Calculated properties

CaIrSb (Pnma)
functional: r2SCAN meta-GGA
elastic constant (C11): 135 GPa
elastic constant (C12): 62.9 GPa
elastic constant (C13): 75.7 GPa
elastic constant (C22): 185 GPa
elastic constant (C23): 101 GPa
elastic constant (C33): 175 GPa

Ge6 La11 Ni4 (C2/m)
functional: r2SCAN meta-GGA
elastic constant (C11): 84.2 GPa
elastic constant (C12): 43.5 GPa
elastic constant (C13): 38.4 GPa
elastic constant (C22): 103 GPa
elastic constant (C23): 45.5 GPa
elastic constant (C33): 92.9 GPa

Mo3 Np2 Si4 (P2_1/c)
functional: r2SCAN meta-GGA
elastic constant (C44): 85.8 GPa
elastic constant (C55): 96.1 GPa
elastic constant (C66): 97.2 GPa
elastic constant (C15): -12.6 GPa
elastic constant (C25): -4.2 GPa
elastic constant (C35): 11.9 GPa

langasite-type Ba3Ga3TaSi2O14
functional: r2SCAN meta-GGA
elastic constant (C11): 153 GPa
elastic constant (C12): 65.3 GPa
elastic constant (C13): 76.0 GPa
elastic constant (C33): 174 GPa
elastic constant (C44): 58.6 GPa
elastic constant (C14): -4.3 GPa

BaSn2Bi (Cm)
functional: r2SCAN+rVV10
elastic constant (C11): 59.0 GPa
elastic constant (C12): 21.3 GPa
elastic constant (C13): 25.2 GPa
elastic constant (C22): 54.5 GPa
elastic constant (C23): 19.5 GPa
elastic constant (C33): 61.2 GPa

Sc6BS5 (C2/m)
functional: r2SCAN meta-GGA
elastic constant (C44): 82.2 GPa
elastic constant (C55): 83.5 GPa
elastic constant (C66): 71.7 GPa
elastic constant (C15): -14.8 GPa
elastic constant (C25): 15.6 GPa
elastic constant (C35): 0.4 GPa

Ge2 Mo1 Pt2 Si1 (Pmc2_1)
functional: r2SCAN meta-GGA
elastic constant (C11): 292 GPa
elastic constant (C12): 138 GPa
elastic constant (C13): 139 GPa
elastic constant (C22): 298 GPa
elastic constant (C23): 110 GPa
elastic constant (C33): 323 GPa

As4 Ni4 V3 (Pm)
functional: r2SCAN meta-GGA
elastic constant (C46): 4.7 GPa

Au1 Ga1 Mg2 (P2_1/m)
functional: r2SCAN meta-GGA
elastic constant (C46): 6.5 GPa

NiRu4Al5 (P4/mmm)
functional: r2SCAN meta-GGA
elastic constant (C11): 327 GPa
elastic constant (C12): 155 GPa
elastic constant (C13): 146 GPa
elastic constant (C33): 346 GPa
elastic constant (C44): 126 GPa
elastic constant (C66): 140 GPa

Y2Ag2Se3S (Cm)
functional: r2SCAN meta-GGA
elastic constant (C46): -1.2 GPa

Fe1 Sc3 Y1 (Pm-3m)
functional: r2SCAN meta-GGA
elastic constant (C11): 80.6 GPa
elastic constant (C12): 40.8 GPa
elastic constant (C44): 35.5 GPa

CoSeO4·5H2O (P-1)
functional: r2SCAN+U+rVV10
elastic constant (C24): 1.1 GPa
elastic constant (C25): -4.5 GPa
elastic constant (C26): -5.0 GPa
elastic constant (C34): -5.6 GPa
elastic constant (C35): -3.7 GPa
elastic constant (C36): -1.7 GPa

Ag1 O6 Ta1 Te1 (P-31c)
functional: r2SCAN meta-GGA
elastic constant (C11): 222 GPa
elastic constant (C12): 145 GPa
elastic constant (C13): 36.4 GPa
elastic constant (C33): 61.5 GPa
elastic constant (C44): 9.7 GPa
elastic constant (C15): 1.2 GPa

As1 Bi1 La1 Y1 (R3m)
functional: r2SCAN+rVV10
elastic constant (C11): 113 GPa
elastic constant (C12): 34.6 GPa
elastic constant (C13): 48.4 GPa
elastic constant (C33): 104 GPa
elastic constant (C44): 54.9 GPa
elastic constant (C14): 18.4 GPa

Ag1 Mg3 Rh2 (P4/mmm)
functional: r2SCAN meta-GGA
elastic constant (C11): 158 GPa
elastic constant (C12): 86.4 GPa
elastic constant (C13): 71.1 GPa
elastic constant (C33): 155 GPa
elastic constant (C44): 61.2 GPa
elastic constant (C66): 74.9 GPa

Al1 Se3 Y1 (Pm)
functional: r2SCAN+rVV10
elastic constant (C44): 20.0 GPa
elastic constant (C55): 12.9 GPa
elastic constant (C66): 13.0 GPa
elastic constant (C15): -0.1 GPa
elastic constant (C25): 0.3 GPa
elastic constant (C35): -0.8 GPa

In1 Pd4 (C2/m)
functional: r2SCAN meta-GGA
remark: elastically unstable
elastic constant (C11): 265 GPa
elastic constant (C12): 113 GPa
elastic constant (C13): 112 GPa
elastic constant (C22): 268 GPa
elastic constant (C23): 95.5 GPa
elastic constant (C33): 281 GPa

La2 Ni2 O5 (C2/c)
functional: r2SCAN+U
elastic constant (C11): 274 GPa
elastic constant (C12): 102 GPa
elastic constant (C13): 90.3 GPa
elastic constant (C22): 193 GPa
elastic constant (C23): 75.2 GPa
elastic constant (C33): 249 GPa

AgAu4In (Cmmm)
functional: r2SCAN meta-GGA
remark: elastically unstable
elastic constant (C44): 31.2 GPa
elastic constant (C55): -3.2 GPa
elastic constant (C66): 27.2 GPa

VMoSi (P-62m)
functional: r2SCAN meta-GGA
elastic constant (C11): 369 GPa
elastic constant (C12): 167 GPa
elastic constant (C13): 167 GPa
elastic constant (C33): 332 GPa
elastic constant (C44): 132 GPa

As1 Nd1 S1 (Pnma)
functional: r2SCAN meta-GGA
elastic constant (C11): 152 GPa
elastic constant (C12): 39.1 GPa
elastic constant (C13): 43.3 GPa
elastic constant (C22): 169 GPa
elastic constant (C23): 54.5 GPa
elastic constant (C33): 151 GPa

Ba2ZnGaN (P21/m)
functional: r2SCAN+rVV10
elastic constant (C46): -1.0 GPa

Ca1 Ir1 O6 Y2 (P2_1/c)
functional: r2SCAN meta-GGA
elastic constant (C46): -6.7 GPa